Compound  Case  Method  Remark  O 1s binding energy shift in the initial-state approximation, relative to the O mean in the pristine film [eV]  Change in the atom's initial-state O 1s binding energy on introducing the defect [eV]
non-crystalline InGaZnO4 formed by cooling at 3 kelvin per picosecond  O atom (bonded to 2 In, 1 Ga and 1 Zn; 2.78 Å from the defect) at interstitial H (charge -1; as a hydroxyl; nearest metals In at 2.3 Å, Ga at 2.5 Å, In at 2.5 Å, Ga at 2.8 Å and Zn at 3.0 Å)  DFT (r2SCAN)  not checked against measurements; a learned potential made the glass; metals trap two of the electrons, and in HSE06 such forms are almost never as stable as charge +1; without the cell's charged background, about 0.2 eV higher per unit of positive charge; with the core hole its sign may differ  0.58  0.20
amorphous In-Ga-Zn oxide (In:Ga:Zn = 1:3:2)  O atom (bonded to 1 In, 1 Ga and 2 Zn; 2.98 Å from the defect) at an O vacancy holding two H (charge 0; as two H on metals; the missing O was bonded to 1 Ga and 3 Zn; nearest metals Ga at 1.8 Å, Zn at 2.0 Å, Zn at 2.2 Å, Zn at 2.2 Å and Ga at 3.0 Å)  DFT (r2SCAN)  not checked against measurements; a learned potential made the glass; with the core hole its sign may differ  0.03  0.20
amorphous form of In2O3  O atom (bonded to 4 In; 3.74 Å from the defect) at interstitial H (charge -1; as a hydroxyl; nearest metals In at 2.3 Å, In at 2.6 Å, In at 2.7 Å, In at 2.8 Å and In at 3.0 Å)  DFT (r2SCAN)  not checked against measurements; a learned potential made the glass; it may ionize in a larger cell; metals trap two of the electrons, and in HSE06 such forms are almost never as stable as charge +1; includes a lasting rearrangement of the glass; without the cell's charged background, about 0.2 eV higher per unit of positive charge; with the core hole its sign may differ  -0.34  -0.86
amorphous oxide with a metal composition of In:Ga:Zn = 2:1:2  O atom (bonded to 1 In, 1 Ga and 2 Zn; to 1 In, 1 Ga and 1 Zn without the defect; 3.52 Å from the defect) at interstitial H (charge +1; as a hydroxyl; nearest metals Ga at 2.3 Å, Ga at 2.5 Å, Zn at 2.7 Å, Ga at 3.3 Å and In at 3.3 Å)  DFT (r2SCAN)  not checked against measurements; a learned potential made the glass; includes a lasting rearrangement of the glass; without the cell's charged background, about 0.2 eV higher per unit of positive charge; with the core hole its sign may differ  0.36  0.56
amorphous oxide with a metal composition of In:Ga:Zn = 1:1:2  O atom (bonded to 1 Ga and 3 Zn; 2.73 Å from the defect) at interstitial H (charge -1; as H on metal; nearest metals Zn at 1.5 Å, In at 2.0 Å, In at 3.3 Å, Zn at 3.6 Å and In at 3.7 Å)  DFT (r2SCAN)  not checked against measurements; a learned potential made the glass; usually not the lowest form at this charge; includes a lasting rearrangement of the glass; without the cell's charged background, about 0.2 eV higher per unit of positive charge; with the core hole its sign may differ  0.31  -0.13
amorphous In-Ga oxide (In:Ga = 3:1)  O atom (bonded to 2 In and 1 Ga; to 3 In and 1 Ga without the defect; 3.43 Å from the defect) at interstitial H (charge -1; as H on metal; nearest metals In at 1.8 Å, In at 2.0 Å, Ga at 2.4 Å, In at 2.9 Å and In at 3.5 Å)  DFT (r2SCAN)  not checked against measurements; a learned potential made the glass; usually not the lowest form at this charge; includes a lasting rearrangement of the glass; without the cell's charged background, about 0.2 eV higher per unit of positive charge; with the core hole its sign may differ  -0.01  -0.53
amorphous GaZnO_x (Ga/Zn = 1/2)  O atom (bonded to 1 Ga and 3 Zn; 2.82 Å from the defect) at an O vacancy (charge 0; the missing O was bonded to 1 Ga and 2 Zn; nearest metals Zn at 1.4 Å, Ga at 1.5 Å, Zn at 2.2 Å, Ga at 3.2 Å and Ga at 3.5 Å)  DFT (r2SCAN)  not checked against measurements; a learned potential made the glass; with the core hole its sign may differ  0.35  0.11
amorphous oxide with a metal composition of In:Ga:Zn = 5:1:3  O atom (bonded to 3 In; 3.25 Å from the defect) at an O vacancy (charge 0; the missing O was bonded to 4 In; nearest metals In at 1.8 Å, In at 2.2 Å, In at 2.3 Å, In at 2.5 Å and In at 3.7 Å)  DFT (r2SCAN)  not checked against measurements; a learned potential made the glass; with the core hole its sign may differ  -0.44  0.08
amorphous oxide with a metal composition of In:Ga:Zn = 3:1:1  O atom (bonded to 4 In; 2.63 Å from the defect) at interstitial H (charge +1; as a hydroxyl; nearest metals Ga at 2.5 Å, Zn at 2.6 Å, In at 2.7 Å, In at 2.9 Å and In at 3.1 Å)  DFT (r2SCAN)  not checked against measurements; a learned potential made the glass; without the cell's charged background, about 0.2 eV higher per unit of positive charge; with the core hole its sign may differ  0.30  0.15
amorphous In-Ga-Zn oxide (In:Ga:Zn = 2:1:1)  O atom (bonded to 1 In, 1 Ga and 1 Zn; 3.44 Å from the defect) at an O vacancy holding two H (charge +2; as one H on metal and a hydroxyl; the missing O was bonded to 2 Ga and 1 Zn; nearest metals Ga at 1.8 Å, Ga at 1.9 Å, Zn at 2.1 Å, Ga at 2.5 Å and Ga at 3.7 Å)  DFT (r2SCAN)  not checked against measurements; a learned potential made the glass; without the cell's charged background, about 0.2 eV higher per unit of positive charge; with the core hole its sign may differ  -0.07  0.24
amorphous In-Ga-Zn oxide (In:Ga:Zn = 4:2:3)  O atom (bonded to 1 In, 1 Ga and 1 Zn; 2.78 Å from the defect) at an O vacancy (charge +2; the missing O was bonded to 2 In and 2 Ga; nearest metals Ga at 2.3 Å, In at 2.3 Å, Ga at 2.6 Å, In at 2.6 Å and In at 3.4 Å)  DFT (r2SCAN)  not checked against measurements; a learned potential made the glass; without the cell's charged background, about 0.2 eV higher per unit of positive charge; with the core hole its sign may differ  0.13  0.49
amorphous oxide with a metal composition of In:Ga:Zn = 10:1:1  O atom (bonded to 2 In and 1 Ga; 2.55 Å from the defect) at an O vacancy (charge +2; the missing O was bonded to 2 In, 1 Ga and 1 Zn; nearest metals Zn at 1.9 Å, In at 2.3 Å, In at 2.5 Å, Ga at 2.5 Å and Ga at 3.6 Å)  DFT (r2SCAN)  not checked against measurements; a learned potential made the glass; without the cell's charged background, about 0.2 eV higher per unit of positive charge; with the core hole its sign may differ  0.16  0.52